PBEsol ΔSCF on r2SCAN+rVV10 geometries gives a C atom (in a molecule with no bond to the surface; bonded to H and 2 N; C-N 1.32 to 1.36 Å) of intact adsorbed 1,2,4-triazole on amorphous SiO₂ with 4.1 OH groups/nm² (adsorbate coverage of 0.69 per nm²) (remark: not checked against measurements; one small patch, and a learned potential made the glass; the surface is metastable, as it has a lower form) a core-level C 1s binding-energy shift (relative to C bonded to H and 2 N in gaseous triazole, 1.32 and 1.36 Å from its heavy neighbours) of 0.16 eV. HSE06 ΔSCF on r2SCAN+rVV10 geometries gives a C atom (in C6H19AlN3; bonded to 3 H and N; C-N 1.45 Å; one of 4 alike) of reacted Al(NMe2)3 (turned into C6H19AlN3 (with H from the slab, on Al and O)) on amorphous Al₂O₃ with 7.2 OH groups/nm² (adsorbate coverage of 0.90 per nm²) (remark: not checked against measurements; one small patch, and a learned potential made the glass; the surface is metastable, as it has a lower form; other products may be lower) a core-level C 1s binding-energy shift (relative to C bonded to 3 H and N in gaseous Al(NMe2)3) of 0.19 eV.